Q: What does HSE06 on r2SCAN geometries give for an O atom (bonded to 3 In and 1 Zn at 2.04 to 2.20 Å) in amorphous In-Ga-Zn oxide (In:Ga:Zn = 2:3:1) (defect-free, quenched sample 7) (remark: such values missed their lab check; a learned potential made the glass; the sign means little, as η is near 1)?
A: The quadrupole coupling C_Q of ¹⁷O is -2.08 MHz.

Task: estimate the r2SCAN+rVV10 result for antipolar orthorhombic (Pbca) Hf0.5Zr0.5O2 with Si on 3.12% of the cation sites and uncompensated vacancies on 3.12% of the O sites (stress-free, one quasi-random Zr16Hf15SiO62 cell) (remark: an electronic state is unsure).
Answer: effective coordination number of Si 3.0, mean bond length of Si 1.727 Å, effective coordination number of Hf 6.8, mean bond length of Hf 2.133 Å, effective coordination number of Zr 6.5 and mean bond length of Zr 2.143 Å

Q: What does r2SCAN+rVV10 on rev-vdW-DF2 geometries give for an ordered monolayer of the phosphonic acid C8H19O3P (R-PO(OH)2 → RPO3* + H2, R = octyl) on clean Ir(111) (3.93 molecules per square nanometre, with 1 in the computational cell) (remark: not checked against measurements; a thicker slab probably binds a little more strongly)?
A: The reaction energy per molecule (from the uncoated surface and the gas, negative if favourable) is -1.69 eV.

Q: What does HSE06 on HSE06+D3(BJ) geometries give for a Hf atom (bonded to 7 O at 2.01 to 2.39 Å; 2.9 Å from the defect's centre; 2.5 Å into the amorphous HfO2 from the interface) at interstitial H (charge +1; 0.5 Å into the amorphous HfO2 from the interface) in a stack of a-HfO2/ML-WS2 (remark: one small model of the interface)?
A: The intrinsic-atomic-orbital (IAO) charge of Hf (ground state) is 1.56 e.

Q: What does RPBE//rev-vdW-DF2 give for the reaction RuOF4* → RuOF3* + F* on Ru(0001) precovered with 15.7 Zn per nm² (1.02 nm² cell) (remark: an adsorbed state may be short-lived; the barrier may be far too high, as the path may not begin at the reactant's lowest pose)?
A: The activation barrier from the adsorbed reactant is 0.95 eV.

Task: estimate the r2SCAN result for B on Si's site next to interstitial H in HfSiO4 (space group I41/amd) (charge 0).
Answer: Bader charge of O (one atom 2.9 Å from the defect's centre) -1.48 e, Bader charge of O (one atom 3.1 Å from the defect's centre) -1.48 e, Bader charge of Si (one atom 3.1 Å from the defect's centre) 3.19 e, Bader charge of Hf (mean over 2 atoms 3.2 Å from the defect's centre) 2.74 e, Bader charge of Hf (one atom 3.3 Å from the defect's centre) 2.72 e and Bader charge of O (one atom 3.7 Å from the defect's centre) -1.48 e

Task: estimate the r2SCAN on r2SCAN+rVV10 geometries result for a surface O atom (bonded to H and Hf; 0.4 Å above the adsorbate-free surface's top heavy atom) beside intact adsorbed Ti(OMe)4 on hydroxylated monoclinic HfO2 (-111) facet with 2.3 terminal OH and 2.3 μ-OH groups per nm² (0.76 nm⁻² coverage) (remark: a bond of the surface opens).
Answer: Bader charge of O (ground state) -1.30 e and Bader charge of O (with the core hole, counting its charge) -0.80 e

Q: What does ωB97X-D3(BJ) give for the reactant complex of the gas-phase reaction Ru(acac)2(CO)2 + C6H5OH → Ru(OC6H5)(acac)(CO)2 + Hacac (singlet; second reactant: a molecular model of a phenolic hydroxyl; surface modeled: an oxidised carbon mask, or a resist; Hacac: acetylacetone (enol), acac: acetylacetonate)?
A: The H-O distance (bond that the reaction forms) is 1.79 Å and the H-O Mayer bond order (bond that the reaction forms) is 0.04.

Q: What does ωB97M-V//r2SCAN+rVV10 give for acetone adsorbed on Si(111), with one H on each top Si atom (coverage 0.87 per nm², intact) (remark: not checked against measurements; at best metastable, as a reacted form is lower in r2SCAN+rVV10)?
A: The adsorption energy (negative if bound) is -0.28 eV.

Q: What does HSE06 give for a Ti atom occupying an Al lattice site next to a H interstitial in w-AlN (spin magnetic moments of 1 and 0 μB in charge states +1 and 0, respectively, metastable in charge state 0) (remark: one charge is never the lowest (negative U); a lower electronic state was found; such barriers missed their lab check, and real ones can be far lower)?
A: The classical capture barrier from the configuration-coordinate curves (electron capture at charge +1) is 0.00 eV and the Marcus capture barrier (electron capture at charge +1) is 0.00 eV.

Task: estimate the r2SCAN+rVV10 result for the clean (110) surface of rutile-phase GeO2 following HBr adsorption to a coverage of 3.7 molecules/nm² (periodic surface cell, 1.07 nm² in area) (remark: from a provisional projection; sensitive to the slab's thickness).
Answer: mean ICOHP of the intact back bonds to Ge before the modification (surface O bonded to 1 H of the added atoms) -7.64 eV and mean ICOHP of the intact back bonds to Ge after the modification (surface O bonded to 1 H of the added atoms) -5.29 eV

Task: estimate the B3LYP-D4/C-PCM with 12 explicit outer waters result for [Ce(HO2)(O2)(H2O)5]⁺(aq) (roughly capped square antiprismatic, singlet, ligand bound by 3 O and 1 OH, protonated at coordinated O; ligand, in any protonation state: peroxide).
Answer: mean bond length from Ce to the ligand's O 2.236 Å, mean bond length from Ce to the ligand's OH 2.551 Å, mean bond length from Ce to water 2.543 Å, number of hydrogen bonds donated to the outer waters 11 and number of hydrogen bonds accepted from the outer waters 7

Task: estimate the HSE06 result for an Os atom occupying a Si lattice site in beta-Si3N4 (charge +1, spin 1/2, about Cs symmetry, nucleus: N with 2 Si at 1.74 to 1.76 Å and 1 Os at 1.84 Å, 1.84 Å from the atom with the most spin).
Answer: principal ¹⁴N hyperfine value (smallest in size) -0.19 MHz, principal ¹⁴N hyperfine value (middle in size) -1.91 MHz, principal ¹⁴N hyperfine value (largest in size) -2.82 MHz and core-polarization part of the isotropic ¹⁴N hyperfine coupling 0.02 MHz

Q: What does DD-RSH-CAM give for an As interstitial in ordered Mg0.125Zn0.875Se (space group F-43m) (alloy with an ordered atomic arrangement) (remark: a lower state may be missing; a charge may not be stable; this method missed its lab check on levels)?
A: The zero phonon line (hole capture at charge 0) is 1.89 eV, the relaxation energy (hole capture at charge 0) is 1.07 eV, the emission peak if radiative (hole capture at charge 0) is 0.82 eV and the emission width at 300 K (hole capture at charge 0) is 0.56 eV.

Task: estimate the r2SCAN result for a Pt interstitial in rutile SnO2 (space group P42/mnm) (minimum-energy geometry along the jump path) (remark: not checked against measurements).
Answer: relaxation volume (charge +2, Fermi level at the valence band top) 14.9 Å³ and relaxation volume (charge +2, Fermi level at the conduction band bottom) 32.1 Å³

Task: estimate the PBEsol result for Ni substituting for Al at the coincidence interface of Al-terminated θ-CuAl2(001) with O-terminated α-quartz SiO2(0001) (one solute atom per 1.08 nm², matched at 3:5 surface cells, rotated by 15°, SiO2 strained by 3.5% and -0.4%) (remark: not checked against measurements; an idealized interface, with no sites tried inside the SiO2; the partner has distorted; may depend strongly on the coverage; the solute relaxes over 1 Å off that site).
Answer: segregation energy from a substitutional site in bulk CuAl2 (negative if bound) (most stable site) -0.91 eV

Q: What does r2SCAN give for an O atom (bonded to 1 Ga and 2 Zn; 3.09 Å from the defect) at interstitial H (charge -1; as H on metal; nearest metals Zn at 1.6 Å, Zn at 1.8 Å, Ga at 2.8 Å, Zn at 2.9 Å and Zn at 2.9 Å) in amorphous Ga-Zn oxide (Ga:Zn = 1:1) (remark: such values missed their lab check; a learned potential made the glass; usually not the lowest form at this charge)?
A: The quadrupole coupling C_Q of ¹⁷O is 3.56 MHz and the field-gradient asymmetry η is 0.60.

Task: estimate the HSE06 on r2SCAN geometries result for an O atom (bonded to 2 In and 2 Zn; 2.90 Å from the defect) at interstitial H (charge +1; as a hydroxyl; nearest metals Zn at 2.4 Å, Zn at 2.4 Å, Zn at 2.5 Å, Zn at 2.6 Å and In at 2.6 Å) in amorphous indium zinc oxide with an atomic In:Zn ratio of 1:2 (remark: such values missed their lab check; a learned potential made the glass).
Answer: quadrupole coupling C_Q of ¹⁷O -2.47 MHz

Q: What does HISS give for a S atom occupying a C lattice site next to the C vacancy in 4H-SiC (hexagonal–hexagonal C site pair, spin magnetic moment per defect of 1 μB at charge +1 and 0 μB at charge 0) (remark: such values missed their lab check)?
A: The relaxation energy (charge +1, from the geometry of charge 0) is 0.60 eV, the Huang Rhys factor (charge +1, from the geometry of charge 0) is 14, the effective phonon energy (charge +1, along the +1/0 configuration coordinate) is 39 meV, the relaxation energy (charge 0, from the geometry of charge +1) is 0.63 eV, the Huang Rhys factor (charge 0, from the geometry of charge +1) is 13 and the effective phonon energy (charge 0, along the +1/0 configuration coordinate) is 44 meV.

Q: What does rev-vdW-DF2 on r2SCAN+rVV10 geometries give for one N2 molecule on suspended graphene containing a single-ring six-atom hole (remark: r2SCAN+rVV10 missed its lab check on the few such cases measured; one such state, which may not be the lowest)?
A: The energy relative to the free gas (chemisorbed) is -3.72 eV.

Task: estimate the B3LYP-D4/C-PCM result for the third transition state in the aqueous cleavage of the Si-Ge bond of SiH(OH)2-GeH3 (a cluster model of SiGe) by OH⁻ with N(CH3)4⁺ (3 further explicit waters, etchant at 1 mol/L, its parts already together, associative path; at this point: H transfer).
Answer: Si-Ge distance (bond to the leaving group) 4.200 Å and magnitude of the imaginary frequency 1403 cm-1

Q: What does HSE06 give for Mo on W's site in WO3 (space group P21/c) (remark: this charge state isn't settled)?
A: The distance from the Mo atom to its nearest neighbour, O (charge +2) is 1.73 Å and the displacement of the Mo atom from the lattice site (charge +2) is 0.43 Å.

Task: estimate the DD-PBE0 on HSE06 geometries result for a Mg atom occupying a Si lattice site next to a Cu interstitial in alpha-quartz SiO2 (charge +2, spin 3/2, about C1 symmetry, nucleus: Cu with 3 O at 1.85 to 1.94 Å, part of the defect, 3.95 Å from the atom with the most spin).
Answer: net spin on the atom (in its Voronoi cell) 0.844 electrons

Q: What does B2GP-PLYP-D3(BJ)//ωB97X-D3(BJ) give for the gas-phase dissociative ionization e⁻ + CoCp(CO)(CNMe) → CoCp(CO)⁺ + CNMe + 2 e⁻ (CNMe: methyl isocyanide) (remark: not checked against measurements; the double hybrid and the other functionals disagree; a ground state's spin is unsure)?
A: The thermochemical threshold energy at 0 K is 10.24 eV.

Task: estimate the DD-r2SCAN result for Au on In's site in bixbyite In2O3 (space group Ia-3) (on the In site with 6 O neighbours at a mean 2.19 Å, net spin 1 μB at charge +1 and 0 μB at charge 0, in a metastable form at charge +1) (remark: one charge is never the lowest (negative U); the host also self-traps holes; such values missed their lab check).
Answer: emission width at 0 K (hole capture at charge 0) 0.40 eV

Task: estimate the PBEsol result for the band of the rock of CH3 bonded to three Mo (the higher in wavenumber of 2 such; one mode per cell) at the reacting site before the step Me* + H* → CH4 (earlier: CH4 dissociates at a bond to H) on clean Mo(110) (computational cell 1.1 nm² in area) (remark: such values missed their lab check in r2SCAN+rVV10).
Answer: harmonic wavenumber 579 cm-1

Task: estimate the r2SCAN result for an H atom (of a hydroxyl; nearest O at 0.990 and 1.73 Å; its O has Zn at 1.96 Å (which has 4 O), Zn at 2.02 Å (4 O), Zn at 2.27 Å (4 O)) at interstitial H (charge +1; as a hydroxyl; nearest metals Zn at 2.3 Å, Zn at 2.5 Å, Ga at 2.6 Å, Zn at 2.8 Å and Ga at 2.9 Å) in amorphous gallium zinc oxide with an atomic Ga:Zn ratio of 1:2 (remark: such values missed their lab check, which had only other elements; a learned potential made the glass; includes a lasting rearrangement of the glass).
Answer: quadrupole coupling C_Q of ²H 0.221 MHz and field-gradient asymmetry η 0.01

Task: estimate the rev-vdW-DF2 with HSE06 band edges result for a Ce atom occupying an Y lattice site in YAG (Y3Al5O12) (each chemical potential set to the energy per atom of the pure element) (remark: not checked against measurements).
Answer: formation energy with Fermi level in mid gap 0.70 eV and most stable charge with Fermi level in mid gap 1 e

Q: What does r2SCAN-D4/SMD//B3LYP-D4 give for the aqueous-phase hydrolysis of the Mo-O linkage by H3O⁺ in the MoO2(OH)-OMoO2OH cluster representing MoO3 (no further explicit waters, etchant at 1 mol/L, hydrolysis) (remark: this method missed its lab check; rough, as its top isn't a saddle; the metal has fewer neighbors than in many solids, so may react far more easily than its film; the metal may hold too few waters; with so few waters the barrier may be far off; ωB97M-V's barriers on metals are below measured ones; forms with a further bridge, which can be much lower, were left out)?
A: The Gibbs energy barrier at 25 °C (largest rise from the reactants or any minimum reached first) is 48.7 kJ/mol and the log10 of the Eyring rate per bond in s⁻¹ (25 °C, 1 mol/L of etchant) is 4.3.

Q: What does rev-vdW-DF2//r2SCAN+rVV10 give for the reaction HF(g) → HF(surface, split or whole) on (010) surface of α-MoO3 with 7.0 HF per nm² adsorbed on the clean surface (periodic surface cell, 1.29 nm² in area) (remark: not checked against measurements; a rebuilt layer, which a real surface needn't reach; the slab may be too thin)?
A: The mean reaction energy (from zero up to this coverage) is -0.51 eV and the mean reaction energy (from 5.4 per nm² up to this coverage) is -0.55 eV.

Task: estimate the HISS result for a W atom occupying an In lattice site in zinc-blende InP (space group F-43m) (total spin moment of 2 μB in the +1 charge state and 1 μB in the 0 charge state) (remark: such values missed their lab check).
Answer: relaxation energy (charge +1, from the geometry of charge 0) 0.10 eV, Huang Rhys factor (charge +1, from the geometry of charge 0) 4.8, effective phonon energy (charge +1, along the +1/0 configuration coordinate) 18 meV, relaxation energy (charge 0, from the geometry of charge +1) 0.10 eV, Huang Rhys factor (charge 0, from the geometry of charge +1) 4.8 and effective phonon energy (charge 0, along the +1/0 configuration coordinate) 18 meV

Task: estimate the TASK result for the Si vacancy near the interface of a SiO2 layer on 4H-SiC(1-100) (in 4H-SiC at 0.2 Å from interface 2, a (3C, 1O)-coordinated site) (remark: one site in one model; shallow levels aren't counted; the defect moves or rebonds away from this site; a broken-symmetry spin state).
Answer: stable charge with the Fermi level at the VBM of 4H-SiC 2 e and stable charge with the Fermi level at the CBM of 4H-SiC -3 e